Computed values

1. SnPdS(001) surface (No. 198), 12.2 Å film: SCAN+rVV10 theoretical smallest direct gap 0.435 eV